Computed values

Q: What does vdW-DF3-opt1 give for rhombohedral LaRhH6 [R-3m, no. 166] (remark: without LO-TO splitting)?
A: The highest phonon wavenumber at q = 0 (without LO–TO splitting) is 1948 1/cm.